Q: What does rev-vdW-DF2 give for ScSe<sub>3</sub> [No. 130]?
A: The magnetic moment per atom is 0.00 μB/atom.

Task: estimate the r2SCAN result for Zr<sub>32</sub>N<sub>43</sub> [No. 2] (remark: the magnetic order is undecided).
Answer: magnetic moment per atom 0.01 μB/atom

Task: estimate the r2SCAN+rVV10 result for W2TaNaN4 [P6_3/mmc, No. 194].
Answer: magnetic moment per atom 0.00 μB/atom

Q: What does r2SCAN+rVV10 give for rock-salt SrSe [No. 225]?
A: The magnetic moment per atom is 0.00 μB/atom.

Q: What does r2SCAN give for ScTi<sub>8</sub>O<sub>6</sub> [No. 13]?
A: The magnetic moment per atom is 0.00 μB/atom.

Q: What does r2SCAN+rVV10 give for Bi12ZnO20 [I23] (remark: the magnetic order is undecided)?
A: The magnetic moment per atom is 0.03 μB/atom.

Task: estimate the r2SCAN result for GaAl3Te6 [P1].
Answer: magnetic moment per atom 0.00 μB/atom

Task: estimate the r2SCAN+rVV10 result for RbMgAs [No. 129].
Answer: magnetic moment per atom 0.00 μB/atom

Q: What does r2SCAN give for RbYTeSe [R3m]?
A: The magnetic moment per atom is 0.00 μB/atom.

Q: What does r2SCAN give for SrGa<sub>2</sub>SeS<sub>3</sub> [No. 70]?
A: The magnetic moment per atom is 0.00 μB/atom.

Q: What does r2SCAN give for Ba<sub>2</sub>GaSbO<sub>6</sub> [No. 225]?
A: The magnetic moment per atom is 0.00 μB/atom.

Q: What does HSE06 give for Ga2Al8As5P5 [C2]?
A: The magnetic moment per atom is 0.00 μB/atom.